Simulation summary

Ag3BiO3 (space group I41)
functional: DFT-r2SCAN
effective mass of electrons: 1.60 m0